First-principles data

1. W(CH$_2$)(CH$_3$)$_5$ on W(110): rev-vdW-DF2 (remark: some starts fell apart, so it may be short-lived) shortest adsorbate-surface W-W bond length 2.62 Å, shortest C–W bond length between adsorbate and surface 2.22 Å, shortest H–W bond length between adsorbate and surface 2.09 Å, longest tungsten-carbon bond length in the adsorbate 2.59 Å, longest carbon-hydrogen bond length in the adsorbate 1.18 Å, longest tungsten-hydrogen bond length in the adsorbate 2.03 Å
2. a-In–Ga–Zn–O with cation ratio In:Ga:Zn = 1:2:1, O atom (bonded to 3 Ga at 1.82 to 2.08 Å), defect-free quenched configuration #6: LAK on r2SCAN geometries (remark: such values missed their lab check; a learned potential made the glass) NQCC C_Q for ¹⁷O 4.70 MHz
3. hydrogen-free a-SiOC containing 9 at.% carbon (Si$_{42}$C$_{10}$O$_{64}$ cell), reaction Si-O + CH3OH → Si-OCH3 + H-O of one molecule with one Si-O bond, one site selected for low final-state energy, d(Si–O) = 1.68 Å, ∠Si–O–Si = 125°, attacked Si with 3 O and 1 C neighbors, leaving O with 2 Si: r2SCAN on r2SCAN+rVV10 geometries (remark: barely checked against measurements; the glass is a bond-switching model; probably about 0.2 eV too low, to judge by coupled cluster on molecules) saddle-point energy (isolated molecule + pristine glass taken as zero) -0.01 eV, barrier to reaction from the molecule's energetically most favourable state beside the bond 0.25 eV
4. amorphous SiO2 between W(110) electrodes with 1.8 more O per nm², W atom (bonded to 1 O at 2.02 Å and 10 W at 2.67 to 3.21 Å; bonded to the added O; 4.4 Å into the electrode from the electrode's other outer plane) at interstitial O (3.6 Å into the electrode from the electrode's outer plane) in a stack: r²SCAN (remark: one small model of the interface; the stack has a lower, rebuilt form) q$_{Bader}$(W) in the ground state 0.29 e